Within LAK, the point defect As_Al (q = 0) in rock salt AlAs [Fm3̄m, no. 225] (54-atom cell, Al-rich) (remark: doubtful: it includes the strain energy of another functional's geometry) is found to have a defect formation enthalpy ΔHf of 1.17 eV.
Within SevenNet-l3i5 (machine-learned potential), a neutral N vacancy (site 4 of 4) in Ge2SiN4 [Cc] (28-atom cell, from the pure elements) is found to have a defect formation enthalpy ΔHf of 1.48 eV.